Computed values

Q: What does r²SCAN+rVV10 with HSE06 band edges give for Ge2As2Te5(0001) contacted by ZrS(001) (remark: this method failed a lab check: a barrier's change between two metals on one substrate)?
A: The electron barrier is -0.0481 eV and the hole barrier is 0.500 eV.

Task: estimate the r²SCAN+rVV10 with HSE06 band edges result for CuAlSe2(103) contacted by Ag(111) (remark: this method failed a lab check: a barrier's change between two metals on one substrate).
Answer: electron barrier 1.32 eV and hole barrier 0.989 eV

Task: estimate the r²SCAN with HSE06 band edges result for PtGe on CdS(0001) (remark: this method failed a lab check: a barrier's change between two contacts on one III–V crystal; this method failed a lab check: a barrier's change between two nitrides or other such compounds on Si or Ge).
Answer: electron barrier 0.864 eV and hole barrier 1.30 eV

Task: estimate the r²SCAN+rVV10 with HSE06 band edges result for tetragonal BaTiO3(100) contacted by VNi3(001) (remark: this method failed a lab check: a barrier's change between two metals on one substrate).
Answer: electron barrier 0.116 eV and hole barrier 3.17 eV

Q: What does r²SCAN+rVV10 with HSE06 band edges give for MgS(100) contacted by Mo2GaC(0001) (remark: this method failed a lab check: a barrier's change between two metals on one substrate)?
A: The electron barrier is 0.316 eV and the hole barrier is 3.52 eV.

Task: estimate the r²SCAN+rVV10 with HSE06 band edges result for CsS(101) contacted by Ba2Nb5O9(001) (remark: this method failed a lab check: a barrier's change between two metals on one substrate).
Answer: electron barrier 0.935 eV and hole barrier 1.77 eV

Q: What does r²SCAN+rVV10 with HSE06 band edges give for InSbS3(001) contacted by Nb5Se4(110) (remark: this method failed a lab check: a barrier's change between two metals on one substrate)?
A: The electron barrier is -0.0211 eV and the hole barrier is 2.17 eV.

Task: estimate the r²SCAN+rVV10 with HSE06 band edges result for Lu2Si2O7(110) contacted by rock-salt NbN(100) (remark: this method failed a lab check: a barrier's change between two metals on one substrate).
Answer: electron barrier 1.88 eV and hole barrier 4.84 eV

Q: What does r²SCAN+rVV10 with HSE06 band edges give for GaPO4(0001) contacted by FeNi3(111) (remark: this method failed a lab check: a barrier's change between two metals on one substrate)?
A: The electron barrier is 2.29 eV and the hole barrier is 4.43 eV.

Q: What does r²SCAN+rVV10 with HSE06 band edges give for SrMg2As2(0001) contacted by YPt3(111) (remark: this method failed a lab check: a barrier's change between two metals on one substrate)?
A: The electron barrier is 1.14 eV and the hole barrier is 0.713 eV.

Task: estimate the r²SCAN+rVV10 with HSE06 band edges result for In4Se3(010) contacted by Al(111) (remark: this method failed a lab check: a barrier's change between two metals on one substrate).
Answer: electron barrier 0.215 eV and hole barrier 0.408 eV

Q: What does r²SCAN+rVV10 with HSE06 band edges give for Ba2ZrS4(001) contacted by K(100) (remark: this method failed a lab check: a barrier's change between two metals on one substrate)?
A: The electron barrier is -0.649 eV and the hole barrier is 2.01 eV.

Q: What does r²SCAN+rVV10 with HSE06 band edges give for AlGaN2(010) [wurtzite (10-10)] contacted by MoB(001) (remark: this method failed a lab check: a barrier's change between two metals on one substrate)?
A: The electron barrier is 2.06 eV and the hole barrier is 2.33 eV.

Task: estimate the r²SCAN with HSE06 band edges result for the CdS(10-10)/Ga interface (remark: this method failed a lab check: a barrier's change between two contacts on one III–V crystal; this method failed a lab check: a barrier's change between two nitrides or other such compounds on Si or Ge).
Answer: electron barrier -0.0325 eV and hole barrier 2.20 eV

Task: estimate the r²SCAN+rVV10 with HSE06 band edges result for hexagonal MoS2(0001) contacted by Lu(0001), fit 2 (remark: this method failed a lab check: a barrier's change between two metals on one substrate).
Answer: electron barrier 0.578 eV and hole barrier 0.868 eV

Task: estimate the r²SCAN+rVV10 with HSE06 band edges result for Fm-3m LaSe(100) on R-3m BaSiF6(10-10) (remark: this method failed a lab check: a barrier's change between two metals on one substrate).
Answer: electron barrier 1.96 eV and hole barrier 8.36 eV

Task: estimate the r²SCAN+rVV10 with HSE06 band edges result for Sr3P4(010) contacted by SrAg5(10-10) (remark: this method failed a lab check: a barrier's change between two metals on one substrate).
Answer: electron barrier 0.520 eV and hole barrier 0.981 eV

Q: What does r²SCAN+rVV10 with HSE06 band edges give for MgGeO3(010) contacted by Ag(110), fit 2 (remark: this method failed a lab check: a barrier's change between two metals on one substrate)?
A: The electron barrier is 0.695 eV and the hole barrier is 3.89 eV.

Q: What does r²SCAN+rVV10 with HSE06 band edges give for Cu2O(110) contacted by V(110) (remark: this method failed a lab check: a barrier's change between two metals on one substrate)?
A: The electron barrier is 1.16 eV and the hole barrier is 0.794 eV.

Task: estimate the r²SCAN+rVV10 with HSE06 band edges result for Fm-3m Pd(100) on Fm-3m BaO(100), fit 2 (remark: this method failed a lab check: a barrier's change between two metals on one substrate).
Answer: electron barrier 1.47 eV and hole barrier 1.76 eV

Q: What does r²SCAN+rVV10 with HSE06 band edges give for SnO2(110) contacted by TaIr3(110) (remark: this method failed a lab check: a barrier's change between two metals on one substrate)?
A: The electron barrier is -0.156 eV and the hole barrier is 3.01 eV.

Q: What does r²SCAN+rVV10 with HSE06 band edges give for CdCN2(01-12) contacted by Ti(10-11) (remark: this method failed a lab check: a barrier's change between two metals on one substrate)?
A: The electron barrier is 1.37 eV and the hole barrier is 2.23 eV.

Task: estimate the r²SCAN+rVV10 with HSE06 band edges result for SrSi6N8(010) contacted by Mo2C(010) (remark: this method failed a lab check: a barrier's change between two metals on one substrate).
Answer: electron barrier 2.10 eV and hole barrier 2.34 eV

Q: What does r²SCAN+rVV10 with HSE06 band edges give for Mo(110) deposited on HfSiO4(100) (zircon structure)?
A: The electron barrier is 2.53 eV.

Q: What does r²SCAN+rVV10 with HSE06 band edges give for P63/mmc Ti(0001) on Pnma ScAlO3(110) (remark: this method failed a lab check: a barrier's change between two metals on one substrate)?
A: The electron barrier is 2.18 eV and the hole barrier is 4.35 eV.

Q: What does r²SCAN+rVV10 with HSE06 band edges give for Lu2O3(110) contacted by ZrTe2(0001) (remark: this method failed a lab check: a barrier's change between two metals on one substrate)?
A: The electron barrier is 4.32 eV and the hole barrier is 1.39 eV.

Q: What does r²SCAN+rVV10 with HSE06 band edges give for CsF(100) contacted by Ag(100) (remark: this method failed a lab check: a barrier's change between two metals on one substrate)?
A: The electron barrier is 3.18 eV and the hole barrier is 4.17 eV.

Q: What does r²SCAN+rVV10 with HSE06 band edges give for In(101) deposited on Sr-terminated SrZrO3(010) (orthorhombic perovskite structure)?
A: The electron barrier is 1.54 eV.

Task: estimate the r²SCAN+rVV10 with HSE06 band edges result for SrTiN2(001) contacted by YB4(110) (remark: this method failed a lab check: a barrier's change between two metals on one substrate).
Answer: electron barrier 0.0795 eV and hole barrier 1.84 eV

Task: estimate the r²SCAN+rVV10 with HSE06 band edges result for Fm-3m Al(110) on F-43m CdTe(110) (remark: this method failed a lab check: a barrier's change between two metals on one substrate).
Answer: electron barrier 0.232 eV and hole barrier 1.06 eV
In experiments on Al on CdTe, the Schottky barrier for electrons is 0.76 eV (300 K, vacuum cleaved, photoresponse) and the Schottky barrier for holes is 0.68 eV (interface Fermi level relative to valence band maximum).

Task: estimate the r²SCAN+rVV10 with HSE06 band edges result for BaZnOS(010) contacted by Au(100) (remark: this method failed a lab check: a barrier's change between two metals on one substrate).
Answer: electron barrier 1.30 eV and hole barrier 2.08 eV

Task: estimate the r²SCAN+rVV10 with HSE06 band edges result for InP(110) contacted by Ti8C5(01-12) (remark: this method failed a lab check: a barrier's change between two metals on one substrate).
Answer: electron barrier 0.466 eV and hole barrier 0.916 eV